DFT results

Formula & Symmetry & Case & Theory & Softest optical mode frequency at q = 0 (negative if unstable) [cm^-1] \\
\hline
rhombohedral CaNi$_{4}$O$_{8}$ & R-3m, rhombohedral & under uniaxial strain of -1.5% in the [0001] direction, other dimensions fixed & PBEsol & 141.7 \\